{"compound": "melonite (nickel ditelluride)", "method": "PBE", "density of states within about 0.4 eV of the Fermi level [states/eV per atom]": 0.531}
{"compound": "VCoCuAl", "space_group": "P4mm, No. 99", "method": "PET-OMat-S (machine-learned potential)", "volume [Å³ per atom]": 12}
{"compound": "CsSnP", "space_group": "P63mc, No. 186", "method": "PET-OMAD-S (machine-learned potential)", "shear modulus (Hill average) [GPa]": 16.98, "Young's modulus (Hill average) [GPa]": 42.97, "elastic constant C11 [GPa]": 51.02, "elastic constant C12 [GPa]": 22.56, "elastic constant C13 [GPa]": 17.99, "elastic constant C33 [GPa]": 55.51}
{"compound": "Nb6InPt", "space_group": "P-4m2, No. 115", "system": "2 + 2 superlattice", "method": "r2SCAN", "volume [Å³ per atom]": 18}